Calculated properties

1. SnPtS₄, 2D slab, on the lattice of SnPtSe4: r2SCAN average nearest-neighbor distance 2.459 Å, vertical distance between the top and bottom atoms 2.650 Å, average of the 3 shortest interatomic distances from the S site 2.528 Å
2. YZrTaV (space group Pmm2), on the lattice of ScZrTaV: PBEsol average nearest-neighbor distance 2.812 Å, average of the 14 shortest interatomic distances from the Y site 3.103 Å
3. Al₃P₂As (space group C222), +2.4% biaxial strain in the (001) plane, other dimensions held: PBEsol average nearest-neighbor distance 2.425 Å, minimum first-shell coordination distance d_min of Al 2.412 Å, d_max from Al to its first coordination shell 2.479 Å
4. SrMg₂Bi₂ (space group P3̄m1), +2.4% uniaxial strain along [11-20], other dimensions held: PBEsol average nearest-neighbor distance 3.035 Å, minimum first-shell coordination distance d_min of Bi 2.942 Å, d_max from Bi to its first coordination shell 2.969 Å
5. MgCd₂Te₃ (space group P3m1), +2.4% uniaxial strain along [11-20], other dimensions held: PBEsol average nearest-neighbor distance 2.817 Å, minimum first-shell coordination distance d_min of Mg 2.806 Å, d_max from Mg to its first coordination shell 2.820 Å
6. HfMo (space group P6̄m2), on the lattice of HfV: PBEsol average nearest-neighbor distance 2.839 Å, average of the 12 shortest interatomic distances from the Mo site 2.931 Å
7. AlIn2GaO6 (space group R3), on the lattice of ScIn2GaO6: PBE average nearest-neighbor distance 2.005 Å, average of the 6 shortest interatomic distances from the Al site 2.031 Å
8. Ga₆P₅As (space group P3m1), +2.25% shear strain between [0001] and [1-100]: r2SCAN average nearest-neighbor distance 2.366 Å, minimum first-shell coordination distance d_min of Ga 2.360 Å, d_max from Ga to its first coordination shell 2.453 Å
9. ordered W₀.₅Mo₀.₅Se₂ (space group P6̄m2), -2.25% uniaxial strain along [0001], other dimensions held: PBE+D3(BJ) average nearest-neighbor distance 2.528 Å, minimum first-shell coordination distance d_min of Mo 2.524 Å, d_max from Mo to its first coordination shell 2.524 Å
10. TiMo₃N₄ (space group P6̄m2), +1.5% biaxial strain in the (0001) plane, other dimensions held: PBE average nearest-neighbor distance 2.168 Å, minimum first-shell coordination distance d_min of Ti 2.183 Å, d_max from Ti to its first coordination shell 2.183 Å
11. CrAlBr₆, 2D slab, on the lattice of CrFeBr6: PBEsol average nearest-neighbor distance 2.491 Å, vertical distance between the top and bottom atoms 2.853 Å, average of the 6 shortest interatomic distances from the Al site 2.500 Å
12. ordered Ge₀.₅Si₀.₅O₂ (space group C2), +1.6% biaxial strain in the (001) plane, other dimensions held: LDA average nearest-neighbor distance 1.641 Å, minimum first-shell coordination distance d_min of Si 1.604 Å, d_max from Si to its first coordination shell 1.627 Å
13. Mg₂ZnO₃ (space group P3̄m1), +2% uniaxial strain along [0001], other dimensions held: PBE average nearest-neighbor distance 2.142 Å, minimum first-shell coordination distance d_min of Zn 2.183 Å, d_max from Zn to its first coordination shell 2.183 Å
14. Sc5GaN6 (space group P3m1), on the lattice of In5GaN6: PBEsol average nearest-neighbor distance 2.100 Å, average of the 4 shortest interatomic distances from the Sc site 2.136 Å
15. ZnGeN₂ (zinc germanium nitride) (space group P2₁/c), +1.5% biaxial strain in the (001) plane, other dimensions held: PBEsol average nearest-neighbor distance 1.913 Å, minimum first-shell coordination distance d_min of Zn 1.998 Å, d_max from Zn to its first coordination shell 2.093 Å
16. GaPSe₄ (space group I4̄), -3.6% biaxial strain in the (001) plane, other dimensions held: PBE average nearest-neighbor distance 2.269 Å, minimum first-shell coordination distance d_min of Se 2.234 Å, d_max from Se to its first coordination shell 2.449 Å
17. SnTiS₂Se₂ (space group P3m1), on the lattice of SnNbS2Se2: PBE+D3(BJ) average nearest-neighbor distance 2.567 Å, average of the 6 shortest interatomic distances from the Ti site 2.531 Å
18. CaCd₂ (space group Imma), on the lattice of CaZn2: PBEsol average nearest-neighbor distance 2.727 Å, average of the 4 shortest interatomic distances from the Cd site 2.629 Å
19. VW3CN3 (space group P3m1), +0.75% shear strain between [11-20] and [1-100]: PBEsol average nearest-neighbor distance 2.143 Å, minimum first-shell coordination distance d_min of W 2.143 Å, d_max from W to its first coordination shell 2.192 Å
20. InAl3N4 (space group P3m1), on the lattice of InGa3N4: PBEsol average nearest-neighbor distance 1.951 Å, average of the 4 shortest interatomic distances from the Al site 1.962 Å
21. LiInSn₂O₆ (space group Pmm2), -1.5% biaxial strain in the (001) plane, other dimensions held: PBEsol average nearest-neighbor distance 1.987 Å, minimum first-shell coordination distance d_min of O 1.901 Å, d_max from O to its first coordination shell 2.277 Å
22. BiNiO₃ (bismuth nickelate) (space group R3c), +1.6% biaxial strain in the (0001) plane, other dimensions held: PBEsol average nearest-neighbor distance 2.041 Å, minimum first-shell coordination distance d_min of Bi 2.358 Å, d_max from Bi to its first coordination shell 2.422 Å
23. ordered Sn₀.₂₅Si₀.₂₅Ge₀.₅ (space group P3m1), +1.5% biaxial strain in the (0001) plane, other dimensions held: PBEsol average nearest-neighbor distance 2.496 Å, minimum first-shell coordination distance d_min of Sn 2.595 Å, d_max from Sn to its first coordination shell 2.666 Å
24. cubic potassium hexafluorosilicate, +3% biaxial strain in the (001) plane, other dimensions held: PBE average nearest-neighbor distance 2.003 Å, minimum first-shell coordination distance d_min of Si 1.715 Å, d_max from Si to its first coordination shell 1.721 Å